Computed values

Task: estimate the PBEsol result for KNa5O2S (space group Cm).
Answer: mean interatomic distance between potassium and its 2 nearest neighbouring atoms 2.563 Å and mean interatomic distance between sodium and its 2 nearest neighbouring atoms 2.261 Å